Calculations on a freestanding (001)-oriented HfO2 thin film 6 cation layers thick, cut from the ferroelectric orthorhombic Pca2_1 phase (polar axis c, each side gains 2 NH3 for every 26 Å² cell, face names follow the film's polarization when cut) with r²SCAN+rVV10 (remark: not checked against measurements; the film left that phase as it relaxed, and what it became depends on the search) yield a mean bond length ⟨d⟩ between NH3 and its 1 cation neighbour on the face with positive bound charge of 2.32 Å, a mean q_Bader of NH3 bound to 1 cation (P+ surface) of 0.05 e, an average bond length of 2-fold coordinated O at the positive polar surface of 2.03 Å, an avg. Bader charge of O (CN = 2, +P surface) of -1.29 e, an average bond length of 4-fold coordinated O at the positive polar surface of 2.19 Å and an avg. Bader charge of O (CN = 4, +P surface) of -1.35 e.